Relaxed structures from a DFT study of these cases:
- the reaction AlCl3(NMe3)* + NMe3(g) → AlCl3(NMe3)2* at a top Al atom (originally bonded to 3 O) on bare α-Al2O3(0001)
- the reaction AlCl3(NMe3)2* + 3 H* (on O) → Al vacancy holding 3 H + AlCl3(NMe3)2(g) at a top Al atom (originally bonded to 3 O) on bare α-Al2O3(0001)
- the reaction Al* + 3 HCl(g) + 2 NMe3(g) → Al vacancy holding 3 H + AlCl3(NMe3)2(g) at a top Al atom (originally bonded to 3 O) on bare α-Al2O3(0001)
- the etch reaction 1/2 Al2O3(s) + 3 HCl(g) + 2 NMe3(g) → AlCl3(NMe3)2(g) + 1.5 H2O(g) of bulk Al2O3 (R-3c)
- a top Al atom (originally bonded to 3 O) carrying 3 Cl and 1 NMe3 (the surface has 3 H on its O atoms) on bare α-Al2O3(0001)
- a top Al atom (originally bonded to 3 O) carrying 3 Cl and 2 NMe3 (the surface has 3 H on its O atoms) on bare α-Al2O3(0001)

They can include metastable forms and reference structures, such as a clean host or a free molecule. Learned potentials proposed many of the starting structures, and made any amorphous part.

A slab (Al56C6Cl3H21N2O84), relaxed in r2SCAN+rVV10 with the first 35 atoms held:
172
Lattice="12.5758 0 0 -6.2879 10.891 0 0 0 27.5" pbc="T T F"
Al 0.001 0 6
Al 8.085 1.556 6
Al 3.594 3.112 6
Al -0.897 4.668 6
Al 7.187 6.224 6
Al 2.696 7.78 6
Al -1.796 9.335 6
O 11.002 0.59 6.137
O 1.299 1.069 6.137
O 3.871 1.453 6.137
O 6.511 2.146 6.137
O 9.383 2.625 6.137
O -0.621 3.009 6.137
O 2.019 3.702 6.137
O 4.892 4.181 6.137
O 7.464 4.565 6.137
O -2.472 5.258 6.137
O 0.401 5.737 6.137
O 2.972 6.121 6.137
O 5.612 6.814 6.137
O -4.091 7.293 6.137
O -1.519 7.677 6.137
O 1.121 8.369 6.137
O 3.994 8.848 6.137
O 6.565 9.233 6.137
O -3.37 9.925 6.137
O -0.498 10.404 6.137
O 2.074 10.789 6.137
Al 5.391 1.038 7.002
Al 0.899 2.594 7.002
Al 8.984 4.149 7.002
Al 4.492 5.705 7.002
Al 0.001 7.261 7.002
Al -4.491 8.817 7.002
Al 3.594 10.373 7.002
Al 2.695 0.516 7.285
Al 10.781 2.079 7.283
Al 6.291 3.636 7.283
Al 1.799 5.188 7.286
Al -2.696 6.743 7.287
Al 5.393 8.292 7.281
Al 0.896 9.852 7.282
O 4.288 0.063 8.283
O 6.809 0.558 8.295
O 9.591 0.93 8.279
O -0.213 1.607 8.295
O 2.309 2.114 8.3
O 5.104 2.483 8.281
O 7.866 3.17 8.278
O 10.389 3.665 8.283
O 0.613 4.04 8.286
O 3.369 4.731 8.284
O 5.885 5.232 8.268
O 8.7 5.596 8.275
O -1.111 6.29 8.282
O 1.393 6.787 8.276
O 4.193 7.169 8.287
O 6.972 7.846 8.267
O -3.085 8.341 8.279
O -0.292 8.725 8.293
O 2.478 9.394 8.28
O 4.994 9.9 8.274
O -4.77 10.276 8.278
Al 8.098 1.574 9.188
Al 3.604 3.123 9.19
Al -0.9 4.67 9.177
Al 7.184 6.227 9.16
Al 2.673 7.771 9.188
Al -1.809 9.336 9.193
Al -6.271 10.87 9.185
Al 5.401 1.035 9.543
Al 3.597 10.363 9.507
Al 0.902 2.589 9.576
Al 8.98 4.163 9.621
Al 4.487 5.722 9.606
Al -0.007 7.263 9.588
Al -4.485 8.805 9.611
O 4.692 4.079 10.45
O 7.443 4.773 10.437
O 5.796 6.717 10.447
O 8.304 7.176 10.447
O 6.578 9.45 10.449
O 8.447 0.069 10.532
O 11.13 0.455 10.5
O 1.112 0.98 10.509
O 3.933 1.633 10.528
O 6.68 2.02 10.489
O 9.176 2.528 10.469
O -0.604 3.205 10.487
O 2.187 3.575 10.511
O -2.27 5.139 10.468
O 0.223 5.648 10.487
O 2.966 6.347 10.468
O -1.511 7.891 10.493
O 1.278 8.252 10.484
O 3.805 8.801 10.504
O -3.184 9.812 10.467
O -0.672 10.358 10.529
Al 6.273 3.679 11.427
Al 2.691 0.479 11.52
Al 10.761 2.083 11.454
Al 1.816 5.2 11.502
Al -2.714 6.729 11.471
Al 5.425 8.275 11.48
Al 0.896 9.843 11.531
Al 7.184 6.206 11.727
Al 8.118 1.608 11.801
Al 3.616 3.14 11.797
Al -0.91 4.696 11.757
Al 2.704 7.761 11.783
Al -1.846 9.304 11.798
Al -6.267 10.864 11.786
Al 3.577 10.38 12.212
Al 5.375 1.02 12.376
O 6.974 0.481 12.608
O 9.633 1.146 12.608
O -0.399 1.531 12.616
O 2.493 1.999 12.626
Al 0.916 2.594 12.604
O 5.153 2.7 12.608
O 7.696 3.16 12.604
O -2.064 3.576 12.581
O 0.612 4.258 12.627
O 3.229 4.669 12.641
H 8.888 4.814 12.615
O 6.044 5.123 12.594
O 8.716 5.766 12.553
O -1.304 6.202 12.635
O 4.232 7.337 12.599
O 6.806 7.724 12.617
O -2.976 8.202 12.638
O -0.299 8.919 12.642
O 2.305 9.299 12.607
O 5.146 9.77 12.555
O -2.208 10.84 12.633
O 1.578 6.669 12.652
Al 0 7.264 12.74
O -4.772 10.422 12.655
Al 4.516 5.723 13.064
Al -4.519 8.784 13.093
H 7.264 3.09 13.458
H 10.63 3.274 13.482
H 7.296 5.193 14.566
H 4.37 8.527 14.562
H 8.746 6.161 14.844
H 5.527 9.828 14.854
C 8.142 5.35 15.232
C 4.637 9.34 15.232
H 8.757 4.444 15.258
H 3.82 10.068 15.258
Cl 4.783 5.93 15.463
Cl -4.773 8.582 15.533
H 6.301 4.056 16.528
H 3.114 7.684 16.519
N 7.671 5.666 16.604
Al 6.268 7.25 16.582
N 4.888 8.831 16.605
H -3.263 6.928 17.033
H 6.346 10.305 17.027
H 7.878 3.667 17.243
C 7.09 4.423 17.177
C 3.578 8.416 17.175
H 2.931 9.294 17.236
H -2.978 5.201 17.324
H 4.668 10.798 17.329
C 8.869 6.011 17.413
C 5.384 9.976 17.414
H 6.692 4.624 18.169
H 3.722 7.994 18.166
H 8.587 6.141 18.454
H 5.484 9.68 18.455
Cl 6.187 7.164 18.754

A slab (Al56C6Cl3H21N2O84), relaxed in r2SCAN+rVV10 with the first 35 atoms held:
172
Lattice="12.5758 0 0 -6.2879 10.891 0 0 0 27.5" pbc="T T F"
Al 0.001 0 6
Al 8.085 1.556 6
Al 3.594 3.112 6
Al -0.897 4.668 6
Al 7.187 6.224 6
Al 2.696 7.78 6
Al -1.796 9.335 6
O 11.002 0.59 6.137
O 1.299 1.069 6.137
O 3.871 1.453 6.137
O 6.511 2.146 6.137
O 9.383 2.625 6.137
O -0.621 3.009 6.137
O 2.019 3.702 6.137
O 4.892 4.181 6.137
O 7.464 4.565 6.137
O -2.472 5.258 6.137
O 0.401 5.737 6.137
O 2.972 6.121 6.137
O 5.612 6.814 6.137
O -4.091 7.293 6.137
O -1.519 7.677 6.137
O 1.121 8.369 6.137
O 3.994 8.848 6.137
O 6.565 9.233 6.137
O -3.37 9.925 6.137
O -0.498 10.404 6.137
O 2.074 10.789 6.137
Al 5.391 1.038 7.002
Al 0.899 2.594 7.002
Al 8.984 4.149 7.002
Al 4.492 5.705 7.002
Al 0.001 7.261 7.002
Al -4.491 8.817 7.002
Al 3.594 10.373 7.002
Al 2.698 0.517 7.285
Al 10.78 2.079 7.282
Al 6.29 3.633 7.285
Al 1.799 5.186 7.285
Al -2.696 6.743 7.284
Al 5.391 8.293 7.28
Al 0.896 9.854 7.283
O 4.285 0.066 8.281
O 6.808 0.556 8.296
O 9.588 0.927 8.277
O -0.214 1.608 8.293
O 2.302 2.118 8.293
O 5.108 2.484 8.281
O 7.868 3.177 8.279
O 10.39 3.667 8.28
O 0.61 4.042 8.287
O 3.371 4.726 8.288
O 5.886 5.23 8.272
O 8.7 5.6 8.276
O -1.112 6.287 8.281
O 1.394 6.783 8.277
O 4.194 7.166 8.285
O 6.973 7.848 8.267
O -3.084 8.345 8.281
O -0.288 8.716 8.283
O 2.478 9.391 8.281
O 4.993 9.897 8.274
O -4.772 10.277 8.282
Al 8.091 1.577 9.187
Al 3.608 3.109 9.186
Al -0.902 4.67 9.177
Al 7.183 6.228 9.155
Al 2.677 7.767 9.186
Al -1.795 9.345 9.181
Al 6.297 10.873 9.184
Al 3.592 10.364 9.512
Al 5.402 1.038 9.586
Al 0.9 2.592 9.566
Al 8.975 4.156 9.62
Al 4.487 5.71 9.609
Al -0.003 7.259 9.579
Al -4.483 8.816 9.602
O 5.793 6.722 10.444
O 8.304 7.184 10.443
O 8.437 0.066 10.536
O 11.139 0.455 10.487
O 1.112 0.987 10.513
O 3.899 1.654 10.494
O 6.698 2.027 10.487
O 9.196 2.52 10.45
O -0.604 3.206 10.486
O 2.169 3.577 10.517
O 4.701 4.073 10.463
O 7.457 4.792 10.459
O -2.278 5.137 10.466
O 0.21 5.654 10.495
O 2.964 6.343 10.468
O -1.511 7.882 10.483
O 1.276 8.246 10.484
O 3.802 8.796 10.501
O 6.581 9.453 10.454
O -3.184 9.818 10.477
O -0.677 10.316 10.494
Al 10.759 2.072 11.44
Al -2.707 6.734 11.413
Al 2.707 0.502 11.502
Al 6.295 3.669 11.474
Al 1.804 5.196 11.502
Al 5.408 8.281 11.469
Al 0.885 9.844 11.51
Al 7.162 6.219 11.719
Al 8.107 1.612 11.795
Al 3.62 3.134 11.778
Al -0.935 4.687 11.767
Al 2.695 7.756 11.781
Al -1.829 9.32 11.773
Al -6.269 10.868 11.784
Al 3.562 10.376 12.253
Al 0.919 2.597 12.548
O 8.713 5.759 12.538
O 6.976 0.472 12.624
O 9.628 1.145 12.602
O -0.398 1.532 12.609
O 2.499 1.999 12.625
O 5.14 2.707 12.634
O 7.689 3.14 12.615
O 10.502 3.553 12.592
O 0.595 4.257 12.629
O 3.218 4.661 12.631
O 6.04 5.141 12.6
O -1.331 6.202 12.639
O 4.226 7.338 12.599
O 6.795 7.739 12.609
O -2.958 8.204 12.624
O -0.302 8.919 12.637
O 2.289 9.292 12.609
O 5.14 9.775 12.554
O -2.197 10.846 12.645
Al 5.389 1.037 12.697
H 8.427 3.77 12.65
O 1.567 6.666 12.651
Al -0.012 7.259 12.709
O -4.765 10.435 12.661
Al -4.508 8.789 13.021
Al 4.499 5.716 13.055
H 8.928 6.064 13.419
H 10.686 3.221 13.472
H 4.614 8.489 14.527
H 7.174 4.806 14.564
H 5.906 9.651 14.863
H 8.786 5.389 15.083
C 4.958 9.26 15.212
H 4.235 10.081 15.226
C 7.946 4.747 15.331
H 8.305 3.715 15.379
Cl 4.664 5.854 15.446
Cl -4.601 8.029 15.54
H 3.202 7.827 16.444
H 5.877 3.745 16.462
Al 6.277 6.967 16.588
N 5.113 8.718 16.588
N 7.433 5.163 16.662
C 3.746 8.478 17.122
H 6.751 9.967 17.064
C 6.63 4.028 17.193
H -3.386 6.194 17.234
H 3.222 9.436 17.184
H 5.152 10.702 17.301
H 7.295 3.177 17.364
C 5.737 9.785 17.413
H 9.241 4.434 17.471
C 8.614 5.326 17.55
H 6.155 4.316 18.127
H 3.807 8.027 18.109
H 5.755 9.484 18.457
H 8.29 5.458 18.578
Cl 6.135 6.9 18.758

A slab (Al56C6Cl3H21N2O84), relaxed in r2SCAN+rVV10 with the first 35 atoms held:
172
Lattice="12.5758 0 0 -6.2879 10.891 0 0 0 27.5" pbc="T T F"
Al 0.001 0 6
Al 8.085 1.556 6
Al 3.594 3.112 6
Al -0.897 4.668 6
Al 7.187 6.224 6
Al 2.696 7.78 6
Al -1.796 9.335 6
O 11.002 0.59 6.137
O 1.299 1.069 6.137
O 3.871 1.453 6.137
O 6.511 2.146 6.137
O 9.383 2.625 6.137
O -0.621 3.009 6.137
O 2.019 3.702 6.137
O 4.892 4.181 6.137
O 7.464 4.565 6.137
O -2.472 5.258 6.137
O 0.401 5.737 6.137
O 2.972 6.121 6.137
O 5.612 6.814 6.137
O -4.091 7.293 6.137
O -1.519 7.677 6.137
O 1.121 8.369 6.137
O 3.994 8.848 6.137
O 6.565 9.233 6.137
O -3.37 9.925 6.137
O -0.498 10.404 6.137
O 2.074 10.789 6.137
Al 5.391 1.038 7.002
Al 0.899 2.594 7.002
Al 8.984 4.149 7.002
Al 4.492 5.705 7.002
Al 0.001 7.261 7.002
Al -4.491 8.817 7.002
Al 3.594 10.373 7.002
Al 2.695 0.516 7.285
Al 10.781 2.079 7.283
Al 6.292 3.636 7.284
Al 1.799 5.188 7.286
Al -2.697 6.743 7.287
Al 5.393 8.292 7.281
Al 0.896 9.852 7.282
O 4.288 0.063 8.284
O 6.808 0.558 8.295
O 9.591 0.93 8.278
O -0.213 1.607 8.294
O 2.309 2.114 8.3
O 5.103 2.483 8.281
O 7.866 3.169 8.278
O 10.389 3.665 8.283
O 0.612 4.04 8.286
O 3.369 4.731 8.283
O 5.884 5.232 8.268
O 8.699 5.596 8.275
O -1.111 6.29 8.282
O 1.393 6.787 8.276
O 4.193 7.169 8.286
O 6.972 7.846 8.267
O -3.085 8.341 8.279
O -0.292 8.725 8.294
O 2.478 9.394 8.28
O 4.994 9.9 8.274
O -4.77 10.275 8.277
Al 8.098 1.573 9.188
Al 3.603 3.124 9.19
Al -0.901 4.67 9.176
Al 7.184 6.227 9.16
Al 2.674 7.771 9.188
Al -1.81 9.335 9.194
Al -6.27 10.87 9.184
Al 5.4 1.035 9.541
Al 3.598 10.363 9.507
Al 0.902 2.589 9.577
Al 8.98 4.163 9.621
Al 4.488 5.721 9.606
Al -0.007 7.263 9.589
Al -4.485 8.804 9.611
O 4.692 4.079 10.449
O 7.442 4.773 10.438
O 5.796 6.717 10.447
O 8.304 7.176 10.448
O 6.577 9.45 10.449
O 8.445 0.07 10.53
O 11.129 0.455 10.5
O 1.112 0.979 10.507
O 3.933 1.632 10.528
O 6.678 2.019 10.49
O 9.175 2.528 10.469
O -0.604 3.206 10.486
O 2.188 3.576 10.51
O -2.27 5.138 10.468
O 0.223 5.649 10.488
O 2.966 6.347 10.467
O -1.512 7.891 10.494
O 1.278 8.252 10.486
O 3.806 8.801 10.504
O -3.185 9.81 10.469
O -0.673 10.361 10.532
Al 6.272 3.679 11.427
Al 2.69 0.479 11.521
Al 10.761 2.084 11.452
Al 1.817 5.199 11.501
Al -2.714 6.728 11.472
Al 5.426 8.274 11.48
Al 0.898 9.844 11.531
Al 7.183 6.205 11.728
Al 8.118 1.607 11.801
Al 3.616 3.14 11.797
Al -0.91 4.695 11.756
Al 2.704 7.761 11.782
Al -1.847 9.303 11.801
Al -6.267 10.865 11.785
Al 3.579 10.379 12.215
Al 5.376 1.019 12.36
O 6.974 0.48 12.607
O 9.634 1.145 12.607
O -0.4 1.531 12.616
O 2.492 2 12.625
Al 0.916 2.594 12.613
O 5.154 2.699 12.605
O 7.696 3.16 12.605
O -2.064 3.576 12.579
O 0.612 4.258 12.628
O 3.229 4.669 12.642
H 8.886 4.811 12.613
O 6.043 5.123 12.595
O 8.715 5.764 12.553
O -1.304 6.201 12.636
O 4.232 7.338 12.598
O 6.807 7.723 12.615
O -2.976 8.2 12.644
O -0.298 8.918 12.643
O 2.306 9.299 12.608
O 5.148 9.77 12.555
O -2.208 10.842 12.632
O 1.578 6.669 12.653
Al 0.001 7.263 12.738
O -4.772 10.424 12.654
Al 4.516 5.723 13.066
Al -4.521 8.786 13.091
H 7.262 3.088 13.459
H 10.628 3.274 13.481
H 7.291 5.21 14.574
H 4.339 8.52 14.567
H 8.736 6.191 14.829
H 5.494 9.825 14.84
C 8.142 5.378 15.23
C 4.608 9.34 15.229
H 8.765 4.477 15.255
H 3.788 10.066 15.253
Cl 4.789 5.938 15.467
Cl -4.791 8.618 15.528
H 3.113 7.666 16.544
H 6.313 4.089 16.561
N 7.682 5.702 16.603
Al 6.266 7.275 16.58
N 4.868 8.842 16.604
H -3.26 6.981 17.005
H 6.316 10.328 17.007
C 7.112 4.463 17.195
C 3.567 8.418 17.184
H 2.905 9.287 17.228
H 7.9 3.709 17.259
H -2.955 5.259 17.305
H 4.636 10.813 17.311
C 8.886 6.063 17.397
C 5.358 9.997 17.401
H 6.727 4.675 18.189
H 3.719 8.018 18.183
H 8.615 6.197 18.44
H 5.464 9.712 18.444
Cl 6.201 7.206 18.753

A slab (Al56C6Cl3H21N2O84), relaxed in r2SCAN+rVV10 with the first 35 atoms held:
172
Lattice="12.5758 0 0 -6.2879 10.891 0 0 0 27.5" pbc="T T F"
Al 0.001 0 6
Al 8.085 1.556 6
Al 3.594 3.112 6
Al -0.897 4.668 6
Al 7.187 6.224 6
Al 2.696 7.78 6
Al -1.796 9.335 6
O 11.002 0.59 6.137
O 1.299 1.069 6.137
O 3.871 1.453 6.137
O 6.511 2.146 6.137
O 9.383 2.625 6.137
O -0.621 3.009 6.137
O 2.019 3.702 6.137
O 4.892 4.181 6.137
O 7.464 4.565 6.137
O -2.472 5.258 6.137
O 0.401 5.737 6.137
O 2.972 6.121 6.137
O 5.612 6.814 6.137
O -4.091 7.293 6.137
O -1.519 7.677 6.137
O 1.121 8.369 6.137
O 3.994 8.848 6.137
O 6.565 9.233 6.137
O -3.37 9.925 6.137
O -0.498 10.404 6.137
O 2.074 10.789 6.137
Al 5.391 1.038 7.002
Al 0.899 2.594 7.002
Al 8.984 4.149 7.002
Al 4.492 5.705 7.002
Al 0.001 7.261 7.002
Al -4.491 8.817 7.002
Al 3.594 10.373 7.002
Al 2.697 0.519 7.283
Al 10.778 2.078 7.283
Al 6.29 3.633 7.285
Al 1.799 5.187 7.284
Al -2.696 6.741 7.284
Al 5.389 8.295 7.283
Al 0.899 9.854 7.283
O 4.278 0.062 8.283
O 6.798 0.558 8.286
O 9.594 0.927 8.277
O -0.213 1.614 8.286
O 2.302 2.117 8.287
O 5.104 2.483 8.277
O 7.867 3.176 8.282
O 10.388 3.671 8.281
O 0.61 4.045 8.283
O 3.371 4.727 8.283
O 5.888 5.229 8.274
O 8.698 5.604 8.282
O -1.113 6.289 8.28
O 1.396 6.786 8.277
O 4.2 7.161 8.28
O 6.976 7.847 8.275
O -3.086 8.344 8.282
O -0.288 8.717 8.283
O 2.48 9.393 8.282
O 4.997 9.894 8.282
O -4.775 10.274 8.285
Al 8.091 1.562 9.177
Al 3.603 3.113 9.179
Al -0.902 4.673 9.174
Al 7.18 6.224 9.166
Al 2.689 7.771 9.178
Al -1.794 9.339 9.178
Al -6.285 10.884 9.178
Al 5.399 1.041 9.577
Al 0.899 2.598 9.565
Al 8.976 4.153 9.62
Al 4.487 5.708 9.608
Al 0.003 7.262 9.579
Al -4.488 8.813 9.579
Al 3.591 10.363 9.561
O 9.2 2.513 10.449
O 5.795 6.717 10.448
O 8.396 0.092 10.498
O 11.167 0.465 10.478
O 1.113 0.992 10.497
O 3.896 1.655 10.487
O 6.684 2.032 10.482
O -0.608 3.211 10.479
O 2.173 3.58 10.499
O 4.701 4.071 10.455
O 7.462 4.796 10.466
O -2.282 5.14 10.471
O 0.211 5.653 10.488
O 2.963 6.339 10.46
O 8.306 7.199 10.474
O -1.506 7.883 10.48
O 1.286 8.256 10.483
O 3.808 8.765 10.489
O 6.587 9.442 10.48
O -3.199 9.808 10.488
O -0.68 10.318 10.489
Al 10.762 2.071 11.426
Al -2.696 6.723 11.437
Al 2.708 0.523 11.485
Al 6.288 3.668 11.467
Al 1.804 5.196 11.488
Al 5.388 8.272 11.47
Al 0.903 9.856 11.486
Al 7.155 6.202 11.744
Al 8.106 1.601 11.764
Al 3.617 3.14 11.767
Al -0.932 4.685 11.762
Al 2.703 7.757 11.763
Al -1.8 9.325 11.766
Al -6.287 10.889 11.767
O 6.985 0.471 12.621
O 9.62 1.154 12.62
O -0.406 1.54 12.613
O 2.499 2.009 12.619
Al 0.918 2.599 12.589
O 5.135 2.707 12.632
O 7.69 3.13 12.588
O 10.499 3.551 12.577
H 8.42 3.767 12.644
O 0.595 4.258 12.625
O 3.206 4.66 12.606
O 6.019 5.135 12.602
O 8.705 5.766 12.579
O -1.317 6.2 12.636
O 1.573 6.67 12.639
O 4.221 7.337 12.609
O 6.788 7.737 12.619
O -2.923 8.205 12.625
O -0.279 8.925 12.629
O 2.291 9.287 12.625
O 5.165 9.775 12.606
Al 3.582 10.374 12.588
O -4.768 10.479 12.633
O -2.193 10.851 12.627
Al 5.395 1.038 12.674
Al -0.004 7.262 12.725
Al -4.494 8.816 12.725
Al 4.478 5.707 13.072
H 10.655 3.245 13.472
H 8.865 6.053 13.481
H 6.376 3.873 14.661
H 4.667 8.291 14.688
H 7.998 4.514 14.913
H 6.233 9.031 15.017
C 7.235 3.859 15.323
H 7.628 2.839 15.37
Cl 4.375 5.634 15.415
C 5.222 8.909 15.39
H 4.757 9.899 15.46
Cl 7.946 7.085 15.81
H 5.005 3.321 16.588
H 3.219 7.739 16.569
N 6.867 4.315 16.69
Al 6.119 6.322 16.712
N 5.252 8.291 16.739
H 8.841 4.912 17.142
H 6.34 2.343 17.229
C 5.885 3.339 17.225
C 3.859 8.29 17.253
H 7.081 9.209 17.255
H 3.502 9.322 17.317
H 8.474 3.207 17.496
C 8.088 4.23 17.53
C 6.055 9.18 17.615
H 5.634 10.189 17.583
H 5.603 3.616 18.238
H 3.831 7.832 18.238
H 7.848 4.496 18.556
H 6.034 8.807 18.635
Cl 5.811 6.178 18.856

A slab (Al56C6Cl3H21N2O84), relaxed in r2SCAN+rVV10 with the first 35 atoms held:
172
Lattice="12.5758 0 0 -6.2879 10.891 0 0 0 27.5" pbc="T T F"
Al 0.001 0 6
Al 8.085 1.556 6
Al 3.594 3.112 6
Al -0.897 4.668 6
Al 7.187 6.224 6
Al 2.696 7.78 6
Al -1.796 9.335 6
O 11.002 0.59 6.137
O 1.299 1.069 6.137
O 3.871 1.453 6.137
O 6.511 2.146 6.137
O 9.383 2.625 6.137
O -0.621 3.009 6.137
O 2.019 3.702 6.137
O 4.892 4.181 6.137
O 7.464 4.565 6.137
O -2.472 5.258 6.137
O 0.401 5.737 6.137
O 2.972 6.121 6.137
O 5.612 6.814 6.137
O -4.091 7.293 6.137
O -1.519 7.677 6.137
O 1.121 8.369 6.137
O 3.994 8.848 6.137
O 6.565 9.233 6.137
O -3.37 9.925 6.137
O -0.498 10.404 6.137
O 2.074 10.789 6.137
Al 5.391 1.038 7.002
Al 0.899 2.594 7.002
Al 8.984 4.149 7.002
Al 4.492 5.705 7.002
Al 0.001 7.261 7.002
Al -4.491 8.817 7.002
Al 3.594 10.373 7.002
Al 2.697 0.514 7.281
Al 10.773 2.076 7.284
Al 6.293 3.63 7.288
Al 1.801 5.187 7.281
Al -2.7 6.743 7.286
Al 5.393 8.296 7.287
Al 0.9 9.859 7.283
O 4.277 0.073 8.265
O 6.797 0.562 8.279
O 9.59 0.925 8.279
O -0.215 1.613 8.281
O 2.295 2.127 8.277
O 5.108 2.496 8.278
O 7.877 3.176 8.278
O 10.398 3.663 8.292
O 0.601 4.056 8.289
O 3.368 4.72 8.295
O 5.888 5.231 8.285
O 8.706 5.598 8.28
O -1.107 6.286 8.277
O 1.406 6.786 8.282
O 4.203 7.153 8.284
O 6.973 7.842 8.284
O -3.079 8.343 8.284
O -0.288 8.712 8.274
O 2.469 9.384 8.298
O 4.984 9.889 8.278
O -4.783 10.281 8.289
Al 8.087 1.563 9.178
Al 3.607 3.098 9.186
Al -0.915 4.68 9.198
Al 7.199 6.221 9.185
Al 2.707 7.763 9.198
Al -1.794 9.364 9.171
Al 6.268 10.871 9.183
Al 0.896 2.596 9.497
Al -0.003 7.271 9.513
Al 5.403 1.047 9.608
Al 8.979 4.146 9.633
Al 4.501 5.705 9.588
Al -4.485 8.81 9.617
Al 3.574 10.362 9.584
O -3.175 9.824 10.45
O -0.683 10.314 10.449
O 8.367 0.102 10.497
O 11.154 0.461 10.476
O 1.105 1.037 10.513
O 3.883 1.674 10.452
O 6.706 2.053 10.465
O 9.195 2.512 10.477
O -0.561 3.192 10.514
O 2.125 3.565 10.523
O 4.694 4.079 10.49
O 7.455 4.779 10.461
O -2.27 5.117 10.481
O 0.217 5.711 10.512
O 2.998 6.321 10.488
O 5.784 6.701 10.498
O 8.309 7.176 10.463
O -1.467 7.86 10.501
O 1.246 8.227 10.524
O 3.797 8.752 10.496
O 6.566 9.459 10.467
Al 6.293 3.635 11.444
Al 2.722 0.503 11.482
Al 10.743 2.055 11.462
Al 1.807 5.195 11.539
Al -2.709 6.732 11.502
Al 5.431 8.293 11.502
Al 0.874 9.904 11.502
Al 8.082 1.586 11.773
Al 3.635 3.075 11.792
Al -0.934 4.699 11.815
Al 7.211 6.203 11.777
Al 2.717 7.787 11.796
Al -1.813 9.352 11.752
Al 6.291 10.876 11.786
Al 0.893 2.599 12.151
Al 0.019 7.279 12.225
O 6.944 0.495 12.648
O 9.594 1.149 12.649
O -0.406 1.544 12.582
O 2.453 1.993 12.555
O 7.711 3.15 12.584
O 10.502 3.56 12.606
O 0.608 4.235 12.595
O 3.216 4.615 12.635
O 6.069 5.097 12.63
O 8.728 5.796 12.631
O -1.288 6.239 12.604
O 1.58 6.681 12.614
O 4.238 7.369 12.647
O 6.838 7.753 12.631
O -2.943 8.239 12.587
O -0.277 8.934 12.568
O 2.288 9.319 12.63
O 5.172 9.777 12.646
O -4.756 10.444 12.597
O -2.194 10.863 12.624
O 5.145 2.649 12.66
H 8.923 4.85 12.715
Al 4.5 5.705 12.734
Al 3.594 10.378 12.718
Al 5.37 1.001 13.082
Al -4.471 8.823 13.064
H -1.858 3.249 13.488
H 7.406 3.207 13.49
H 1.743 0.741 14.542
H -1.774 8.034 14.638
H 2.947 1.999 14.832
H -0.355 9.079 14.808
C 2.038 1.548 15.208
H 1.254 2.311 15.223
H -0.277 7.391 15.34
C -0.919 8.275 15.266
Cl 5.177 0.693 15.521
Cl -4.221 9.029 15.463
H -5.834 10.842 16.494
N 2.263 1.041 16.586
H -2.783 7.106 16.623
N -1.362 8.671 16.628
Al -2.697 10.301 16.582
H 3.767 2.464 17.015
H 0.346 9.871 16.969
C 0.937 0.671 17.149
H 0.319 1.571 17.203
H 2.105 3.025 17.275
H -1.218 6.696 17.35
C -1.981 7.473 17.257
C 2.787 2.178 17.389
H 0.548 8.153 17.356
C -0.139 9.002 17.407
H 1.061 0.249 18.143
H -2.366 7.727 18.242
H 2.857 1.895 18.435
H -0.4 9.205 18.441
Cl -2.775 10.271 18.757
